Calculated properties

r2SCAN on r2SCAN+rVV10 geometries predicts that WSe₂ (2H polytype, P63/mmc) containing 5.0×10²⁰ V atoms per cm³ on 3.12% of its W lattice sites (bulk layered structure, periodically repeated neutral impurities, r2SCAN+rVV10 lattice of the pure host, spin-orbit coupling not included) (remark: not checked against measurements) has a v_doped/v_undoped (band velocity at the Fermi surface, supercell folding corrected) of 0.94, a Fermi-surface spectral weight of the unfolded band of 75 %, a V-derived fraction of the band at the Fermi level EF of 13 % and a Fermi-surface band character from the original atom on the dopant site, before substitution of 2.3 %. HSE06 ΔSCF on r2SCAN geometries gives a pair made of an Al atom occupying a Ga lattice site and the Ga self-interstitial (Al(Ga)–Gaᵢ) in β-Ga₂O₃ (charge +3, on the Ga site with 4 O at 1.84 to 1.87 Å, atom: Ga with 4 O at 1.75 to 1.92 Å and 1 Ga at 2.61 Å, part of the defect) (remark: such values missed their lab check, which had only other elements) a Ga 2p binding energy minus its site-averaged value in the defect-free lattice of 1.79 eV. DFT (PBEsol) gives pseudomorphic V on Zn(0001) (remark: the same calculation in r2SCAN+rVV10 missed its lab check on wetting) a per-atom energy of deposited monolayer 1 relative to the unstrained bulk metal (negative if the film wets the substrate) of 1.14 eV, a ΔE per atom for adding monolayer 2 from unstrained bulk metal of -0.02 eV, a ΔE per atom for adding monolayer 3 from unstrained bulk metal of 0.13 eV, a change in surface energy on adding the first monolayer, relative to the bulk metal of 3.13 J m-2 and a burial energy per atom of the first monolayer, below the substrate's top layer of -0.60 eV. HSE06 on r2SCAN geometries gives an O atom (bonded to 2 In and 1 Ga at 1.86 to 2.23 Å) in a-InGaZnO (In:Ga:Zn = 3:1:2) (melt-quench model no. 2, without defects) (remark: such values missed their lab check; a learned potential made the glass) an electric quadrupole coupling constant C_Q of the O-17 nucleus of 7.00 MHz. rev-vdW-DF2 gives one antimony atom incorporated in delta-phase Ni₂Si at the silicon lattice site 3.1 Å below the (100) surface terminated by nickel (c > a > b cell setting) a z(Sb) − z(top atoms of clean surface) of -3.02 angstrom, a Sb offset from the lattice site of 0.07 angstrom, a nearest-neighbor Sb–Ni distance of 2.44 angstrom, a QTAIM charge of Sb of 0.40 e and a largest shift in a host atom's position of 0.24 angstrom. RPBE//r2SCAN+rVV10 gives gaseous GaFBr2 (remark: only r2SCAN+rVV10 has a lab check's verdict) a dimer formation energy from two monomers per dimer, negative if bound of -0.95 eV. rev-vdW-DF2 gives SiH3 adsorbed on bare RuAl(110) (coverage 1.00 per nm², intact) (remark: the same calculation in r2SCAN+rVV10 missed its lab check; partly dissociated, with a bond stretched by over 18%; at best metastable, as a reacted form is lower in r2SCAN+rVV10) an Ead (negative values indicate attraction to the surface) of -2.89 eV. B3LYP-D4/C-PCM predicts that H₃O⁺-assisted hydrolysis of Ga(OH)₂(H₂O)–PH₂ (a cluster mimicking GaP) at the Ga–P bond in water (extra explicit H2O: 2, etchant: 1 mol/L, reaction type: hydrolysis) (remark: this method missed its lab check; the metal has fewer neighbors than in many solids, so may react far more easily than its film; the metal may hold too few waters; ωB97M-V's barriers on metals are below measured ones) has a Gibbs free energy increase at 25 °C between the two points that define the ωB97M-V barrier of 61.9 kJ/mol. rev-vdW-DF2 predicts that MoCl₅(a) + BH₂(a) → MoCl₄(a) + BH₂Cl(a) on a Mo(321) surface (remark: this method puts whole depositions too far uphill) has a ΔEr (each adsorbed species calculated separately) of 0.39 eV. scalar-relativistic CCSD(T) predicts that an isolated pair of neutral F and Bi atoms (lowest electronic state found, relative to the separate atoms) (remark: not checked against measurements; lacks spin-orbit coupling, which matters here) has an interatomic potential energy U(r) at r = 1.5 Å of 3.481 eV, an interatomic potential energy U(r) at r = 1.6 Å of 0.014 eV and an interatomic potential energy U(r) at r = 1.8 Å of -3.124 eV. r2SCAN+rVV10 gives pseudomorphic Ni on Pd(110) (1 monolayer) (remark: the slab's magnetism may be an artefact) an E_vac − EF of 4.40 eV, a d_min(first layer–Pd_sub) of 2.44 angstrom, a first-layer Bader charge per atom of 0.32 e, an abs(μ_spin) per atom (Hirshfeld, top layer) of 1.22 Bohr magnetons and an Ed − EF of the surface layer of -1.87 eV. scalar-relativistic PBE0 predicts that a pair of neutral Zn and I atoms in vacuum (lowest state found, impact parameter b = 0, vs. Ecm) (remark: not checked against measurements) has a distance of closest approach at 1 eV of 1.956 angstrom, a distance of closest approach at 3 eV of 1.842 angstrom, a distance of closest approach at 10 eV of 1.634 angstrom, a distance of closest approach at 30 eV of 1.393 angstrom, a distance of closest approach at 100 eV of 1.115 angstrom and a distance of closest approach at 300 eV of 0.884 angstrom. r2SCAN with spin–orbit coupling + Boltzmann transport with a constant mean free path predicts that InPdSr (Pnma, no. 62) (r²SCAN geometry, b < a < c setting) (remark: the same calculation in r2SCAN missed its lab check; so anisotropic that a polycrystal's value can lie far from the mean) has a Hall carrier density at 295 K from the absolute value of the average Hall coefficient of 9.91 ×10²² cm⁻³ and a Hall mobility at 295 K normalized to a 1 nm mean free path of 0.322 cm²/Vs. rev-vdW-DF2//r2SCAN+rVV10 predicts that the etch step Cl2(g) → 2 Cl (each on 2 Cu) (Cl2 breaking its Cl-Cl bond) on clean Cu(110) (lateral cell area of 1.08 nm²) (remark: not checked against measurements) has a ΔE_rxn (separated reactants → product) of -4.39 eV. r2SCAN-D4//ωB97X-D3(BJ) predicts that the gas-phase dissociative ionization e⁻ + GeH2Br2 → GeHBr2⁺ + H + 2 e⁻ (remark: not checked against measurements) has a thermodynamic threshold energy at 0 K of 11.20 eV. r2SCAN meta-GGA predicts that an O atom (bonded to 1 In, 1 Ga and 1 Zn; 2.50 Å from the defect) at an O vacancy holding two H (charge +2; as one H on metal and a hydroxyl; the missing O was bonded to 1 In, 1 Ga and 1 Zn; nearest metals Zn at 1.9 Å, Ga at 2.0 Å, In at 2.5 Å, Ga at 2.7 Å and Ga at 3.1 Å) in InGaZnO₄ in the amorphous phase (remark: not checked against measurements; a learned potential made the glass; without the cell's charged background, about 0.2 eV higher per unit of positive charge; with the core hole its sign may differ) has an initial-state O 1s core-level binding energy shift relative to the O average in the defect-free film of -0.14 eV and an initial-state O 1s core-level shift (CLS) from the same atom's binding energy in the pristine structure of -0.01 eV.